DFT results

Sr2RhPd3Sn4 (P-4m2) by r²SCAN → plasma frequency 4.64 eV, square root of the mean-square Fermi velocity 6.01 ×10⁵ m/s, figure of merit ρ_0λ 14.4 ×10⁻¹⁶ Ω m², lowest Drude plasma frequency 3.07 eV, Drude plasma energy (maximum over directions) 5.25 eV, ρλ along the most favorable axis 11.0 ×10⁻¹⁶ Ω m²